{"compound": "rhombohedral InGaO3 (11-20)", "space_group": "No. 161", "system": "5.3-Å-thick slab", "method": "DFT-PBEsol", "γ_surf [J m⁻²]": 1.22}